- chlorinated rutile TiO2(110), with 2.6 terminal Cl and 2.6 bridging Cl per nm², Ru atom (bonded to 4 O) of intact adsorbed RuO4, surface concentration Γ = 0.87 nm⁻²: r2SCAN ΔSCF on r2SCAN+rVV10 geometries (remark: not checked against measurements; less sure for a transition metal in a compound) initial-state part of the Ru 3d5/2 shift (relative to Ru bonded to 4 O in gaseous RuO4) 1.12 eV